Calculated properties

formula & symmetry & case & theory & remark & result \\
\hline
Lu(OH)2Cl & Pnma, no. 62 & - & r2SCAN and r2SCAN+rVV10 & - & ε_inf 3.37; ionic dielectric constant ε_ion 5.87; refractive index 1.84; birefringence 0.061; normal-incidence reflectance below the band gap 0.087; clamped-ion polarisability 7.09 Å³ per formula unit \\
Zn2Si2As3P & C2, no. 5 & - & r2SCAN & - & ΔE_f -0.31 eV atom⁻¹ \\
Ca2Si5N8 & Cc & - & r2SCAN & - & highest phonon frequency ω_max 1135 cm⁻¹; ω_LO,max at Γ 1135 cm⁻¹; arithmetic mean of the phonon frequencies 541 cm⁻¹; equivalent Debye temperature for the first phonon frequency moment 1038 K; width of the largest phonon bandgap 7 cm⁻¹; vibrational zero-point energy 100.7 meV per atom \\
calcium pyroantimonate (Ca2Sb2O7) & Imma, no. 74 & hole transport & r2SCAN+SOC & - & max. power factor/τ (T = 300 K) 14 ×10¹⁰ W/(m K² s); max. power factor/τ (T = 600 K) 23 ×10¹⁰ W/(m K² s); max. power factor/τ (T = 900 K) 26 ×10¹⁰ W/(m K² s) \\
LaRh2O6 & P-31m, no. 162 & - & r2SCAN & may be too low, without LO-TO splitting & highest phonon frequency ω_max 666 cm⁻¹ \\
aluminum orthotantalate (AlTaO4) & C2/m, no. 12 & aluminum 2p3/2 core state & HSE06 & - & core-level binding energy referenced to the VBM 70.70 eV \\
NaNb3O8 & Ibam & electrons & r2SCAN+SOC & - & absolute Seebeck coefficient S(T = 300 K) at doping level N = 1e+18 cm⁻³ -607 μV K⁻¹; absolute Seebeck coefficient S(T = 300 K) at doping level N = 1e+19 cm⁻³ -409 μV K⁻¹; absolute Seebeck coefficient S(T = 300 K) at doping level N = 1e+20 cm⁻³ -213 μV K⁻¹; absolute Seebeck coefficient S(T = 300 K) at doping level N = 1e+21 cm⁻³ -60 μV K⁻¹ \\
ScUS3 & Cmcm, no. 63 & - & r2SCAN & may be too low, without LO-TO splitting & highest phonon frequency ω_max 370 cm⁻¹ \\
benitoite-type BaSi4O9 & - & evaluated at temperature T = 300 K & r2SCAN & - & median phonon group velocity (heat-carrying modes, κ_max direction) 2.6 km/s; median lifetime of heat-carrying phonons along the direction of highest thermal conductivity 2.3 ps \\
manganese(III) orthophosphate (MnPO4) & Pnma, no. 62 & - & r2SCAN+U & without LO-TO splitting & highest-frequency Γ mode without LO–TO splitting 1111 cm⁻¹ \\
SrGe4O9 & P321 & at 600 K & r2SCAN & - & lattice thermal conductivity (κ_l) along [100] 0.98 W m-1 K-1; LTC along the b-axis 0.98 W m-1 K-1; c-axis lattice thermal conductivity 2.3 W m-1 K-1 \\
AgScSe2 & P-3m1 & - & r2SCAN & - & frequency ω of the strongest infrared-active mode 175 cm⁻¹; integrated intensity of the strongest infrared absorption band 1322 km/mol; total infrared absorption intensity 1706 km/mol; maximum polar-mode LO frequency ω_LO 297 cm⁻¹ \\